Computed values

| Formula | Symmetry | Case | Method | Remark | Ionization potential [eV] |
|---|---|---|---|---|---|
| Bi2Mn2Ca(10-11) surface | P-3m1 | - | r²SCAN | - | 4.18 |
| Cu2PbSiS4(10-10) surface | P3221 | - | r²SCAN | - | 4.93 |
| SnSrGeO5(100) surface | C2/c | - | r2SCAN+rVV10 | - | 6.60 |
| PrSmS3 | Pnma | (100) surface | r2SCAN+rVV10 | 4f levels left out | 6.29 |
| In3VO7 | Cmcm | (101) surface | r²SCAN | - | 7.25 |
| Bi2Ge2S5 | Pnma | (100) surface | r2SCAN+rVV10 | - | 5.31 |
| LiInSiO4 | Pnma | (101) surface | r²SCAN | - | 6.13 |
| Ba2TiOF6 | C2/m | (001) surface | r2SCAN+U+rVV10 | - | 8.24 |
| hexagonal YGaO3 | P63cm | (11-20) surface | r²SCAN | - | 6.09 |
| Ga2Te5(20-1) surface | C2/m | - | r2SCAN+rVV10 | - | 5.07 |
| Zn2SnGeN4 | Pmn21 | (010) surface | r²SCAN | - | 5.46 |
| RhAgS2(01-12) surface | R-3m | - | r2SCAN+rVV10 | - | 5.57 |
| cubic V2HfO7(100) surface | Pa-3 | - | r²SCAN | - | 8.81 |
| CuAu-ordered Ga2AsP(112) surface | - | - | r²SCAN | - | 5.32 |
| MoAl2O6(110) surface | P42/mnm | - | r²SCAN | - | 7.48 |
| Ca2GeO4(100) surface | P21/c | - | r²SCAN | - | 6.35 |